Computed values

formula; space group; system; experimental value; method; remark; E_vac − E_CBM [eV]
InBr3; C2/m; sheet, 3 layers; -; DFT-r2SCAN; -; 4.3
tetragonal Cu2ZnI4(101); I-42m; thickness t = 21.3 Å; -; r2SCAN+D3(BJ)-ATM; -; 3.0
Sb3AsS6; -; Te substituting for S (site 4 of 6) in a sheet, 1 in 18; -; DFT-r2SCAN; doubtful: it relaxed to a cell whose proportions differ from the given one's by over 8%; 4.2
tetragonal CdS(001); P42/mnm; thickness t = 10.4 Å; CdS (P63mc): electron affinity 4.5 eV (approximate value); DFT (LDA); -; 4.7
monoclinic Cu2CdGeS3Te(010); Cm; thickness t = 15.8 Å; -; WC; -; 4.6
orthorhombic Pb2SnSe3(100); Cmmm; thickness t = 9.1 Å; -; SCAN+rVV10; -; 3.8
monoclinic CsAsF4(100); C2; thickness t = 11.4 Å; -; r2SCAN-L; -; 1.8
In2Te3; -; Al_In center (site 1 of 2) in a sheet, 1 out of 14; -; HSE12; -; 3.5
orthorhombic Cs2TlSb(100); Imm2; thickness t = 6.9 Å; -; HLE16; -; 2.3
monoclinic Sc2CrF8(110); C2/m; thickness t = 10.2 Å; -; N12; -; 4.7
monoclinic AlNbO4; C2/m; (001) surface, 12.3 Å film; -; DFT-r2SCAN; -; 3.4
monoclinic Cu2HfSe3; P21/m; freestanding sheet, thickness 1 layer; -; r2SCAN+D3(BJ)-ATM; -; 4.3
Cs3RbNa2As2; P3m1; (11-20) surface, 10.8 Å film; -; WC; -; 1.4
orthorhombic Ag3PSe4(100); Pmn21; thickness t = 3.9 Å; -; HLE17; -; 4.9
SiTe2; -; sheet; -; DFT-PBEsol; -; 3.9
orthorhombic CdSe(100); Pmmn; thickness t = 4.3 Å; CdSe (P63mc): electron affinity 4.95 eV (approximate value); DFT (LDA); -; 4.3
monoclinic Ba5SnS6(010); C2/m; thickness t = 19.9 Å; -; DFT-HSE06; -; 1.1
tetragonal Cd2SnGeP4(100); I-4; thickness t = 11.6 Å; -; DFT-HSE06; -; 3.8
PtS2Cl2; C2/m; sheet, 1 layer; -; rVV10; -; 6.3
monoclinic InMnI3(110); C2/m; thickness t = 8.5 Å; -; DFT-PBEsol; not the ground state; 4.5
CsKSiH6; F-43m; (110) surface, 8.6 Å film; -; PBEsol+D3(BJ); -; 1.9
tetragonal Cd2OTe(110); I-42d; thickness t = 8.2 Å; -; N12-SX; doubtful: this k-mesh is coarse for a metal; 4.1
monoclinic LiAuS2(100); C2/m; thickness t = 10.1 Å; -; DFT-HSE06; -; 5.1
BaLaAgS3; P21/m; (010) surface, 4.2 Å film; -; BLYP; -; 1.3
CsLi2BiBr6; R-3; (11-20) surface, 6.9 Å film; -; r2SCAN+rVV10; -; 3.6
rhombohedral LaZnPS(11-20); R-3m; thickness t = 6.5 Å; -; DFT-PBEsol; -; 3.0
orthorhombic Rb2PdN2O4Cl2(100); Cmce; thickness t = 7.6 Å; -; HISS; -; 2.6
ScIn3S6; P21/m; (010) surface, 3.8 Å film; -; HISS; -; 4.5
β-PbO2(100); -; thickness t = 7.5 Å; -; DFT-r2SCAN; -; 7.1
BeGeN2; -; (110) surface slab, ~7 Å thick, indexed on the ordered crystal's axes, outermost Be replaced by Mg; -; mTASK; -; 1.6
rhombohedral Na4HgP2(11-20); R-3m; thickness t = 7.5 Å; -; HSE06@PBE; -; 2.8
YAgSnTe3; P21/m; (001) surface, 9.4 Å film; -; DFT-HSE06; -; 3.9